{"compound": "AcBbA BcCaB structure of bilayer α-In2Se3 with octahedral sides out and tetrahedral sides in", "system": "sites lettered from the bottom, anions in capitals", "method": "DFT-LDA", "remark": "not checked against measurements; a layer's own planes slip at some shifts, so it may keep its form only by symmetry", "valence band maximum relative to the vacuum above [eV]": -6.479, "conduction band minimum relative to the vacuum above [eV]": -6.006}
{"compound": "hydroxylated monoclinic HfO2(-111), with 2.3 terminal OH and 2.3 bridging OH per nm²", "system": "surface O atom (bonded to 2 H and Hf; donating an H bond to Br; 0.4 Å above the adsorbate-free surface's top heavy atom) beside reacted HBr (split into Br (on Hf) and H (on O)), coverage 0.76 per nm²", "method": "HSE06 ΔSCF on r²SCAN+rVV10 geometries", "remark": "its lab check passed, but had no case like this; other products may be lower", "core-level O 1s binding energy (from the vacuum level of the adsorbate-free surface, calibrated to one measured line) [eV]": 538.61, "core-level O 1s binding-energy shift (relative to the substrate's own line) [eV]": 3.42}
{"compound": "a-SiO2 (4.1 OH/nm²)", "system": "HfI4 adsorbed on a full inhibitor layer of acetic acid (bound by AcOH + OH* → C2H3O2* + H2O; 3.4 per nm²), less one molecule per cell,, 1.45 nm² cell", "method": "transition-state theory on r²SCAN+rVV10", "remark": "not checked against measurements; one patch of a glass that a learned potential made; the slab has a lower form; with estimated vibrations", "Arrhenius activation energy of molecular desorption (250 °C) [eV]": 1.43, "log10 of the prefactor of molecular desorption in s⁻¹ (250 °C)": 18.2, "log10 of the rate constant of molecular desorption in s⁻¹ (150 °C)": 1.2, "log10 of the rate constant of molecular desorption in s⁻¹ (250 °C)": 4.4, "log10 of the rate constant of molecular desorption in s⁻¹ (350 °C)": 6.6}
{"compound": "an O vacancy near the interface of amorphous SiO2 on β-Ga2O3(-201)", "system": "1.4 Å into the amorphous SiO2 from interface 1, at a site bonded to 2 Si, Fermi level at the VBM of β-Ga2O3, against O2 molecules", "method": "HSE06 hybrid DFT", "remark": "one site in one model; not converged with the cell's size; not checked against measurements", "formation energy (charge +2) [eV]": -0.77}
{"compound": "CoSi(100) slab with one Ta atom substituted at the Co site 0.1 Å below its Co/Si-terminated surface", "method": "RPBE on rescaled rev-vdW-DF2 geometries", "remark": "the same calculation in rev-vdW-DF2 missed its lab check on pure metals", "segregation energy (from the like site 4.3 Å deep, negative if this site is favored) [eV]": -0.94}
{"compound": "β-Si3N4(0001) surface with 6.0 OH and 6.0 NH groups per nm²", "system": "surface Si atom (bonded to 4 N; 2.8 Å below the surface's top heavy atom; one of 9 alike)", "method": "r²SCAN ΔSCF on r²SCAN+rVV10 geometries", "remark": "its lab check passed, but had no case like this; the surface is metastable, as it has a lower form", "core-level Si 2p3/2 binding energy (from the vacuum level, calibrated to one measured line) [eV]": 107.23}
{"compound": "RhCl(CO)2 + Al → Rh(CO)2 + AlCl (all species adsorbed on Al/Rh-terminated RhAl(110))", "method": "r²SCAN+rVV10//rev-vdW-DF2", "remark": "this method puts whole depositions too far uphill", "reaction energy (each species adsorbed separately) [eV]": -1.59}
{"compound": "gaseous Te(SiH3)", "system": "name: (silyl)tellurium", "method": "ωB97M-V without VV10//ωB97X-D3(BJ)", "dipole moment [D]": 0.58}
{"compound": "H diffusion into the Al/Ir-terminated IrAl(110) surface", "system": "2.0 H atoms/nm², from its most stable site up to 2.15 Å deep to that 2.15 to 4.3 Å deep, no tunneling", "method": "r²SCAN+rVV10 + harmonic transition-state theory on rescaled rev-vdW-DF2 geometries and vibrations", "remark": "not checked against measurements", "log10 of the rate constant in s⁻¹ (200 °C)": 4.0, "log10 of the rate constant in s⁻¹ (300 °C)": 5.6, "log10 of the rate constant in s⁻¹ (400 °C)": 6.7}
{"compound": "reaction of adsorbed cyclo[CH(O)CH2CH2CHCHCH] with adsorbed O to adsorbed cyclo[CCHCH(O)CH2CH2CH] and OH on W(110)", "method": "rev-vdW-DF2", "remark": "not checked against measurements", "reaction energy (each species adsorbed separately) [eV]": 0.70}
{"compound": "substitutional O2 on the Se site in freestanding single-layer 1T-SnSe2", "method": "HSE06 hybrid DFT", "most stable charge with Fermi level in mid gap [e]": 0.00, "highest stable charge [e]": 2, "lowest stable charge [e]": 0.00}
{"compound": "monoclinic Ga2O3", "system": "Cl hopping between interstitial positions, path: the lowest for long-range travel along one line, charge +1", "method": "HSE06 hybrid DFT", "remark": "a rival form or path lies close; not checked against measurements", "lowest principal value of the saddle's elastic dipole less the ground state's orientation average (positive if it expands the crystal) [eV]": -8.0, "middle principal value of the saddle's elastic dipole less the ground state's orientation average (positive if it expands the crystal) [eV]": -6.3, "highest principal value of the saddle's elastic dipole less the ground state's orientation average (positive if it expands the crystal) [eV]": 2.9}
{"compound": "CH3C(O)CC(CH)O + O → CH2C(O)CC(CH)O + OH reaction with all species adsorbed on Ir(211)", "method": "optB88-vdW//rev-vdW-DF2", "remark": "not checked against measurements", "reaction energy (each species adsorbed separately) [eV]": -0.14}
{"compound": "lanthanum replacing zirconium paired with a vacancy of oxygen at the 180-degree domain wall on (100) in polar orthorhombic (Pca21) ZrO2", "system": "with the tetragonal pattern reversed and the polar layers in register, charge +1, defect at (0, 0, 0) and (0.25, -0.25, -0.25) of the non-polar parent's cell, 3-fold O site, one defect per 51 Å² of wall, wall moving with oxygen crossing the cation plane", "method": "LDA on r²SCAN+rVV10 geometries", "remark": "not checked against measurements; the wall slides freely from some places; uncorrected for its images' field, which can attract the wall", "highest overall climb for the wall to pass the defect (easier direction) [eV]": 0.963, "highest overall climb for the wall to pass the defect (harder direction) [eV]": 1.166}
{"compound": "isolated system of one neutral lithium atom and one neutral lead atom", "system": "lowest electronic state found, classical scattering by the repulsive part of the potential, Li striking Pb at rest, by laboratory energy", "method": "scalar-relativistic r²SCAN", "remark": "not checked against measurements", "nuclear stopping cross section (at 103 eV) [eV Å²]": 16.0, "nuclear stopping cross section (at 310 eV) [eV Å²]": 25.5, "nuclear stopping cross section (at 1033 eV) [eV Å²]": 37.2, "nuclear stopping cross section (at 3100 eV) [eV Å²]": 46.8}
{"compound": "exchange reaction AlF3(g) + Si2H6(g) → AlHF2(g) + SiH3SiH2F(g)", "method": "r²SCAN-D4//ωB97X-D3(BJ)", "remark": "not checked against measurements", "reaction enthalpy at 298 K [kJ/mol]": 52.1}
{"compound": "cubic Sc2O3", "space_group": "Ia-3", "system": "interstitial H, charge +1, atom: Sc with 6 O at 2.01 to 2.43 Å, 3.4 Å from the defect", "method": "r2SCAN meta-GGA", "Bader charge of Sc (ground state) [e]": 2.07, "change in the Bader charge of Sc (from the perfect crystal) [e]": 0.00}
{"compound": "amorphous In-Ga-Zn-O (In:Ga:Zn = 1:3:6)", "system": "O atom (bonded to 2 Ga and 1 Zn; 3.11 Å from the defect) at an O vacancy holding one H (charge -1; as H on metal; the missing O was bonded to 2 Ga and 1 Zn; nearest metals Ga at 1.8 Å, Zn at 2.0 Å, Ga at 2.4 Å, Zn at 2.5 Å and Zn at 3.1 Å)", "method": "LAK on r²SCAN geometries", "remark": "such values missed their lab check; a learned potential made the glass; it may ionize in a larger cell; metals trap two of the electrons, and in HSE06 such forms are almost never as stable as charge +1", "quadrupole coupling C_Q of ¹⁷O [MHz]": 4.80}
{"compound": "clean copper (111) surface", "system": "reaction Hf(NO3)4 → HfN4O12* (with its ring open) at a full inhibitor layer of acetic acid (bound by AcOH → C2H3O2* + ½ H2; 6.7 per nm²), less one molecule per cell,, 1.48 nm² cell", "method": "optB88-vdW//r²SCAN+rVV10", "remark": "not checked against measurements; the inhibitors move aside, over an unknown barrier; the top may be a constrained point on the way into the layer", "transition-state energy (relative to the separated reactants) [eV]": -0.40, "activation barrier (from the adsorbed state) [eV]": 0.56}
{"compound": "gaseous FeCpH(CO)", "system": "name: carbonyl(cyclopentadienyl)hydridoiron", "method": "ωB97X-D3(BJ)", "shortest Fe-C distance (center to ligand) [Å]": 1.800, "longest Fe-C distance (center to ligand) [Å]": 2.219, "Fe-H distance (center to ligand) [Å]": 1.536, "C-Fe-Cp angle [degrees]": 137, "C-Fe-H angle [degrees]": 91, "Cp-Fe-H angle [degrees]": 131}
{"compound": "amorphous Al2O3 with 7.2 OH per nm²", "system": "reaction O-H* + SiH3Cl → O-SiH2Cl* + H2, 1.11 nm² cell, gas at 10 Pa", "method": "transition-state theory on ωB97M-V//r²SCAN+rVV10", "remark": "r2SCAN+rVV10 missed its lab check on sticking probabilities; a higher saddle may lie on the way; includes a surface proton's move; one patch of a glass that a learned potential made; other bonds change too; the slab has a lower form; with estimated vibrations", "log10 of the net rate per site in s⁻¹, ignoring competing reactions (150 °C)": -3.2, "log10 of the net rate per site in s⁻¹, ignoring competing reactions (250 °C)": -2.7, "log10 of the net rate per site in s⁻¹, ignoring competing reactions (350 °C)": -2.3, "log10 of the net rate per site in s⁻¹, ignoring competing reactions (450 °C)": -2.0}
{"compound": "aluminum nitride (AlN)", "space_group": "P63mc", "system": "wurtzite structure, under a constant hydrostatic pressure of 8 GPa, in tension along [0001], other stresses relaxed, stress and strain counted from the hydrostatic state", "method": "r2SCAN meta-GGA", "transverse strain (along [2-1-10], at 15% tensile strain) [%]": -1.7, "transverse strain (along [2-1-10], at 17.5% tensile strain) [%]": -1.7, "transverse strain (along [2-1-10], at 20% tensile strain) [%]": -1.6, "transverse strain (along [2-1-10], at 22.5% tensile strain) [%]": -1.4}
{"compound": "amorphous In-Ga-Zn oxide (In:Ga:Zn = 2:1:2)", "system": "O atom (bonded to 1 In, 1 Ga and 2 Zn; to 1 In and 2 Zn without the defect; 2.62 Å from the defect) at an O vacancy holding two H (charge 0; as two H on metals; the missing O was bonded to 2 In and 2 Zn; nearest metals In at 2.2 Å, In at 2.2 Å, Zn at 2.6 Å, Zn at 3.1 Å and In at 3.7 Å)", "method": "r2SCAN meta-GGA", "remark": "such values missed their lab check; a learned potential made the glass; the sign means little, as η is near 1", "quadrupole coupling C_Q of ¹⁷O [MHz]": -1.43, "field-gradient asymmetry η": 1}
{"compound": "zinc oxide (ZnO)", "system": "vanadium-for-Zn substitution, charge +3, no free-carrier scattering, 1e20 defects/cm³", "method": "HSE06 (partly with r²SCAN force constants) + T-matrix and Boltzmann transport", "remark": "the same calculation in r2SCAN missed its lab check on dopants that give free carriers; the defect's scattering is probably a little low; the longest shear waves are probably too slow", "mean phonon-defect scattering rate from the force-constant change alone (0.5 THz) [ns⁻¹]": 0.10, "mean phonon-defect scattering rate from the force-constant change alone (1 THz) [ns⁻¹]": 1.1}